DFT results

Task: estimate the TM result for LiIn₂SbTe₂ (space group I-4m2) (+1.5% isotropic strain within the (110) plane).
Answer: E(ε) − E(0) 1.240 meV/atom and mean in-plane stress σ∥ (positive = tensile) 0.505 GPa

Task: estimate the PET-OMat-S (machine-learned potential) result for SnB2TiS6 (space group R-3) (+1% biaxial strain in the (0001) plane, other dimensions held).
Answer: E(ε) − E(0) 1.770 meV/atom and mean in-plane stress σ∥ (positive = tensile) 1.378 GPa

Q: What does r2SCAN+D3(BJ)+SOC give for BiSeBr (space group P63mc) (+2.25% biaxial strain in the (0001) plane, other dimensions held)?
A: The E(ε) − E(0) is 7.078 meV/atom and the mean in-plane stress σ∥ (positive = tensile) is 1.524 GPa.

Task: estimate the GAM result for CaC2-type BaO₂ (-1% strain applied along the [100] axis).
Answer: E(ε) − E(0) 0.638 meV/atom and stress along the uniaxial loading direction (positive for tension) -1.005 GPa

Q: What does PET-OMat-S (machine-learned potential) give for HgP₂ (space group Pna2₁) (-1.5% strain applied along the [001] axis)?
A: The E(ε) − E(0) is 0.946 meV/atom and the stress along the uniaxial loading direction (positive for tension) is -0.835 GPa.

Task: estimate the r²SCAN result for ordered In₀.₂₅Ga₀.₇₅N (space group P-4m2) (+2.25% [100] uniaxial strain, lateral dimensions fixed).
Answer: E(ε) − E(0) 6.191 meV/atom and stress along the uniaxial loading direction (positive for tension) 7.143 GPa

Task: estimate the MACE-MPA-0 (machine-learned potential) result for alpha-MoB ([110]–[001] shear strain: +2.25%).
Answer: E(ε) − E(0) 3.951 meV/atom and stress in shear 5.415 GPa

Q: What does GGA-PBEsol give for FeSi-type RuGe (+1% [110] uniaxial strain, lateral dimensions fixed)?
A: The E(ε) − E(0) is 1.442 meV/atom and the stress along the uniaxial loading direction (positive for tension) is 3.242 GPa.

Task: estimate the r²SCAN result for ordered Mg₀.₅Cd₀.₅S (space group R3m) (+0.5% strain applied along the [0001] axis).
Answer: E(ε) − E(0) 0.107 meV/atom and stress along the uniaxial loading direction (positive for tension) 0.376 GPa

Q: What does r²SCAN give for Ag₂Zn (space group I4/mmm) (-1.2% isotropic strain within the (100) plane) (remark: doubtful)?
A: The E(ε) − E(0) is 1.767 meV/atom.

Task: estimate the GGA-PBEsol result for MgZnO2 (space group P-6m2) (+2% biaxial strain in the (10-10) plane).
Answer: E(ε) − E(0) 3.984 meV/atom and mean in-plane stress σ∥ (positive = tensile) 3.141 GPa

Q: What does SevenNet-0 (machine-learned potential) give for Mo₃Cr (space group Immm) (-1% isotropic strain within the (001) plane)?
A: The E(ε) − E(0) is 1.587 meV/atom and the mean in-plane stress σ∥ (positive = tensile) is -1.572 GPa.

Q: What does DFT-LDA give for Ruddlesden-Popper Ba2SnO4 (space group I4/mmm) (+3% shear strain between [001] and [100])?
A: The E(ε) − E(0) is 2.141 meV/atom and the stress in shear is 1.426 GPa.

Task: estimate the MS2 result for Ga₂AlBN₄ (space group P-42m) (+1.5% equibiaxial strain in (001), other strain components zero).
Answer: E(ε) − E(0) 6.863 meV/atom and mean in-plane stress σ∥ (positive = tensile) 7.569 GPa

Task: estimate the PET-OMat-S (machine-learned potential) result for Mg₄CdZnO₆ (space group P-3m1) (-2.4% [0001] uniaxial strain, lateral dimensions fixed).
Answer: E(ε) − E(0) 5.466 meV/atom and stress along the uniaxial loading direction (positive for tension) -7.178 GPa

Task: estimate the PET-MAD-S 1.6 (machine-learned potential) result for CdZn₅S₄Se₂ (space group P3m1) ([0001]–[11-20] shear strain: +4.5%).
Answer: E(ε) − E(0) 3.148 meV/atom and stress in shear 1.046 GPa

Task: estimate the DFT-LDA result for AlSiCN (space group P3m1) (+3% isotropic strain within the (11-20) plane).
Answer: E(ε) − E(0) 27.08 meV/atom and mean in-plane stress σ∥ (positive = tensile) 13.91 GPa

Q: What does r²SCAN give for ordered Cd₀.₂₅Zn₀.₇₅S (space group Amm2) (-0.8% isotropic strain within the (001) plane)?
A: The E(ε) − E(0) is 0.667 meV/atom and the mean in-plane stress σ∥ (positive = tensile) is -0.644 GPa.

Task: estimate the GGA-PBEsol result for CaGaAlSe2S2 (space group P21) (-1.6% biaxial strain in the (010) plane).
Answer: E(ε) − E(0) 3.050 meV/atom and mean in-plane stress σ∥ (positive = tensile) -1.375 GPa

Task: estimate the r²SCAN result for B1 MgO (+0.5% strain applied along the [111] axis).
Answer: E(ε) − E(0) 0.215 meV/atom and stress along the uniaxial loading direction (positive for tension) 1.827 GPa

Task: estimate the Stillinger-Weber (force field) result for ordered Hg₀.₂₅Zn₀.₇₅S₀.₇₅Te₀.₂₅ (space group R3m) (-0.8% strain applied along the [1-100] axis).
Answer: E(ε) − E(0) 0.379 meV/atom and stress along the uniaxial loading direction (positive for tension) -0.614 GPa

Q: What does PET-MAD-S 1.6+D3(BJ) (machine-learned potential) give for Mg3CdO4 (space group Pmmm) (+0.75% uniaxial strain along [100])?
A: The E(ε) − E(0) is 0.450 meV/atom and the stress along the uniaxial loading direction (positive for tension) is 1.889 GPa.

Task: estimate the PET-MAD-S 1.6 (machine-learned potential) result for ordered Ta₀.₅Nb₀.₅Bi (space group Pmm2) (-2% isotropic strain within the (010) plane).
Answer: E(ε) − E(0) 9.303 meV/atom and mean in-plane stress σ∥ (positive = tensile) -3.289 GPa

Q: What does PET-OMat-S (machine-learned potential) give for Zn₇S₃Te₄ (space group Imm2) ([001]–[100] shear strain: +3%)?
A: The E(ε) − E(0) is 2.392 meV/atom and the stress in shear is 1.011 GPa.